crystal  theory  remark  result
Fm-3m TiN(100) on F-43m HfPdSn(100)  r²SCAN+rVV10  -  smallest cross-interface atomic separation 2.08 angstrom; dipole-induced potential shift at the interface -1.38 eV
film of Im-3m Li(110) on P63/mmc Zr(10-10), lattice match 4  r²SCAN+rVV10  -  interface separation energy 1.88 J/m²; smallest cross-interface atomic separation 2.99 angstrom; contact potential across the interface -0.472 eV
film of I4/mcm KN3(001) on P63/mmc MoTe2(0001), lattice match 2  r²SCAN+rVV10  -  interface separation energy 0.182 J/m²; smallest cross-interface atomic separation 3.27 angstrom; dipole-induced potential shift at the interface -0.161 eV
film of Fm-3m InTe(111) on P63/mmc SrAgP(0001)  r²SCAN+rVV10  -  smallest cross-interface atomic separation 2.62 angstrom; dipole-induced potential shift at the interface 2.37 eV
film of Fm-3m CoSi2(111) on P63/mmc Co(0001)  r²SCAN+rVV10  -  interface separation energy 3.77 J/m²; smallest cross-interface atomic separation 2.22 angstrom; contact potential across the interface 0.144 eV
junction between Ge and SiGe (Ge fraction 0.5625), strained to Si (110)  HSE06 + spin-orbit coupling  -  conduction band lineup (second layer measured from the first layer) -0.0206 eV; valence band lineup (first layer measured from the second layer) 0.488 eV; calculated band gap E_g of the first layer 0.173 eV; calculated band gap E_g of the second layer 0.640 eV
Im-3m Nb(110)/Pnma CaZrO3(001) contact  r²SCAN+rVV10 with HSE06 band edges  this method failed a lab check: a barrier's change between two metals on one substrate  n-type barrier height 0.937 eV; p-type barrier height 4.70 eV
F-43m ZnS(110)/Pm-3m SrTiO3(110) heterojunction  r²SCAN+rVV10 with HSE06 band edges  -  valence band lineup (film measured from the substrate) 1.97 eV; conduction band lineup (film measured from the substrate) 2.04 eV
I4/mmm SnF4(001) on P-6m2 InSe(0001)  r²SCAN+rVV10 with HSE06 band edges  -  valence band lineup (film measured from the substrate) -5.31 eV; conduction band lineup (film measured from the substrate) -0.866 eV
Cu(111) on HfN(110) (rock salt structure)  r²SCAN+rVV10  -  work of interfacial separation per unit area 3.10 J/m²; adhesion energy W_ad (capped at twice the metal's surface energy) 3.10 J/m²; angle of contact 47.7 deg; interlayer distance at the interface 2.18 angstrom
TiN(001) on Al2O3(11−20) (corundum structure)  r²SCAN+rVV10  this method failed a lab check: a work of adhesion's change between two substrates  work of interfacial separation per unit area 0.930 J/m²; adhesion energy W_ad (capped at twice the metal's surface energy) 0.934 J/m²; angle of contact 118 deg
film of Pm-3m Ni3Ge(110) on P63/mmc Ru(0001)  r²SCAN+rVV10  -  interface separation energy 4.56 J/m²; smallest cross-interface atomic separation 2.36 angstrom; contact potential across the interface -0.695 eV